formula  space group  system  functional  heat of formation [eV/atom]
HMnO4Sn  Cc  -  r2SCAN+rVV10  -1.80
Au2InPa2  P4/mbm  without spin polarization  r2SCAN meta-GGA  -0.35
Ba3O9Re2Ti  Amm2  -  r2SCAN+U  -2.74
AlCaF6Rb  F-43m  -  r2SCAN meta-GGA  -3.82